Task: estimate the r2SCAN, with independent particles result for Y3ZrO in P4/mmm.
Answer: film's extinction coefficient k at 193 nm 1.56 and film's refractive index n at 193 nm 1.38